crystal; symmetry; case; functional; remark; result
Al2ZnSe4; Fd-3m; at 300 K; r2SCAN; -; "median phonon mean free path for heat conduction 77 nm; thermal-conductivity-weighted median phonon group velocity 2.9 km s⁻¹; κ-weighted median phonon relaxation time 23 ps"
MnNa2Cl4; Pbam; -; r²SCAN+U and HSE06; -; static relative permittivity 7.5
Sc3LaS6; P2_1/m; electrons; HSE06+SOC; -; "Seebeck coefficient at 600 K and a carrier concentration of 1e+18 cm⁻³ -541 μV K⁻¹; Seebeck coefficient at 600 K and a carrier concentration of 1e+19 cm⁻³ -344 μV K⁻¹; Seebeck coefficient at 600 K and a carrier concentration of 1e+20 cm⁻³ -159 μV K⁻¹; Seebeck coefficient at 600 K and a carrier concentration of 1e+21 cm⁻³ -32 μV K⁻¹"
WGd6O12; R-3; at 600 K; r2SCAN; -; "phonon thermal conductivity along the a axis 2.1 W/m-K; lattice thermal conductivity along the b axis 2.1 W/m-K; κ_lat (c axis) 2.5 W/m-K"
antipolar orthorhombic HfO2; -; -; r2SCAN; -; "Frohlich parameter (hole) 4.2; Fröhlich α for electrons 2.5"
BiAsS3; Pnma; -; r²SCAN+rVV10; -; spontaneous polarization 0.0 μC/cm2
AlCu4; P2_13; at 300 K; r2SCAN; -; "median phonon mean free path for heat conduction 19 nm; thermal-conductivity-weighted median phonon group velocity 2.5 km s⁻¹; κ-weighted median phonon relaxation time 6.0 ps"
LiMo2O5(AsO4); Pmmn; electrons; HSE06+SOC; -; "max. power factor/τ (T = 300 K) 13 ×10¹⁰ W/(m K² s); max. power factor/τ (T = 600 K) 24 ×10¹⁰ W/(m K² s); max. power factor/τ (T = 900 K) 32 ×10¹⁰ W/(m K² s)"
Sr2ZrF8; I-42m; -; r2SCAN; has imaginary modes; "most imaginary phonon frequency -42 cm-1; max. phonon frequency 596 cm-1; highest LO phonon frequency at Γ 596 cm-1"
Ga4Cr; Im-3m; holes; HSE06+SOC; -; "Seebeck coefficient at 300 K and a carrier concentration of 1e+18 cm⁻³ 22 μV K⁻¹; Seebeck coefficient at 300 K and a carrier concentration of 1e+19 cm⁻³ 22 μV K⁻¹; Seebeck coefficient at 300 K and a carrier concentration of 1e+20 cm⁻³ 26 μV K⁻¹; Seebeck coefficient at 300 K and a carrier concentration of 1e+21 cm⁻³ 33 μV K⁻¹"
AlB2-type NbB2; P6/mmm; -; r2SCAN; -; maximum phonon energy 100 meV
Co2Ge; Pnma; at 300 K; r2SCAN; "metallic, and in good metals electrons carry most of the heat; the lattice part leaves out scattering by electrons, so may be too high"; "κ_lat 4.3 W/m-K; kL (no isotope scattering) 4.3 W/m-K; κ_lat (grain size 100 nm) 3.5 W/m-K; phonon thermal diffusivity 1.3 mm²/s; isochoric heat capacity Cv 3.37 MJ/(m³ K); specific-heat-weighted anharmonic phonon linewidth in percent of frequency 2.0"
MgRbPO4; Pnma; -; HSE06; -; "optical permittivity ε_opt 2.20; n 1.48; birefringence Δn 0.004; sub-bandgap reflectance 0.038; electronic polarizability 7.86 Å³ per formula unit"
Sr3Co2TaO9; C2; -; r²SCAN+U; has imaginary modes; "most imaginary phonon frequency -185 cm-1; max. phonon frequency 849 cm-1; highest LO phonon frequency at Γ 849 cm-1"
brannerite-type V2MnO6; -; at 300 K; r²SCAN+U; -; "median speed of the phonons responsible for heat conduction along the easiest heat-flow direction 2.8 km s⁻¹; κ-weighted median phonon lifetime for transport along the most conductive direction 1.2 ps"
defect chalcopyrite In2ZnTe4; -; -; r²SCAN+rVV10 and r²SCAN; -; ⟨ħω_LO⟩ 21 meV
AuKO2; Pmmm; electrons; r²SCAN+SOC; -; "Seebeck coefficient at 300 K and a carrier concentration of 1e+18 cm⁻³ -564 μV K⁻¹; Seebeck coefficient at 300 K and a carrier concentration of 1e+19 cm⁻³ -367 μV K⁻¹; Seebeck coefficient at 300 K and a carrier concentration of 1e+20 cm⁻³ -182 μV K⁻¹; Seebeck coefficient at 300 K and a carrier concentration of 1e+21 cm⁻³ -63 μV K⁻¹"
CuIn2PSe2; I-4m2; -; r²SCAN+rVV10; -; "average self-force constant of Cu 60 N/m; average self-force constant of In 141 N/m; average self-force constant of P 167 N/m; average self-force constant of Se 131 N/m"
Co2FeAl; Fm-3m; -; r2SCAN; without LO-TO splitting; highest Γ-point phonon frequency 363 cm-1
As2TeSe2; R-3m; holes; r²SCAN+SOC; The undoped crystal's own electrons and holes change the coefficient by 10 μV/K or more up to 10¹⁹ per cm³ at 600 K and up to 10²⁰ at 900 K, and the second set's often at heavier doping and lower temperature too. Those values, of which some even have their sign reversed, hang on the gap, and on giving electrons and holes the same relaxation time. r2SCAN usually makes a gap too narrow. HSE06 gives these bands a gap of 0.52 eV; "Seebeck coefficient at 900 K and a carrier concentration of 1e+18 cm⁻³ -102 μV K⁻¹; Seebeck coefficient at 900 K and a carrier concentration of 1e+19 cm⁻³ -23 μV K⁻¹; Seebeck coefficient at 900 K and a carrier concentration of 1e+20 cm⁻³ 262 μV K⁻¹; Seebeck coefficient at 900 K and a carrier concentration of 1e+21 cm⁻³ 144 μV K⁻¹"
In4CuAg3Te8; P-4; -; HSE06+SOC; -; "undoped conductivity σ along lattice vector a divided by scattering time τ at 600 K 0.0017 ×10¹⁸ per Ω m s; undoped conductivity σ along lattice vector a divided by scattering time τ at 900 K 0.037 ×10¹⁸ per Ω m s; conductivity-to-relaxation-time ratio (undoped, c direction, 600 K) 0.0017 ×10¹⁸ per Ω m s; conductivity-to-relaxation-time ratio (undoped, c direction, 900 K) 0.035 ×10¹⁸ per Ω m s"
ZrScCuSe4; Imma; electrons; r²SCAN+SOC; The undoped crystal's own electrons and holes change the coefficient by 10 μV/K or more up to 10¹⁹ per cm³ at 300 K, up to 10²⁰ at 600 K and up to 10²⁰ at 900 K, and the second set's often at heavier doping and lower temperature too. Those values, of which some even have their sign reversed, hang on the overlap, and on giving electrons and holes the same relaxation time. r2SCAN can close a real gap. HSE06 gives these bands a gap of 0.31 eV; "Seebeck coefficient at 300 K and a carrier concentration of 1e+18 cm⁻³ -20 μV K⁻¹; Seebeck coefficient at 300 K and a carrier concentration of 1e+19 cm⁻³ -54 μV K⁻¹; Seebeck coefficient at 300 K and a carrier concentration of 1e+20 cm⁻³ -53 μV K⁻¹; Seebeck coefficient at 300 K and a carrier concentration of 1e+21 cm⁻³ -38 μV K⁻¹"
In4IrBa; Pmma; -; r2SCAN; -; "F_vib including zero-point energy at 50 K 17 meV per atom; F_vib including zero-point energy at 100 K 10 meV per atom; F_vib including zero-point energy at 200 K -20 meV per atom; F_vib including zero-point energy at 298 K -61 meV per atom; F_vib including zero-point energy at 600 K -233 meV per atom; F_vib including zero-point energy at 1000 K -521 meV per atom"
UCe2S3; P-3m1; -; r2SCAN; -; net magnetization 0.13 Bohr magnetons per atom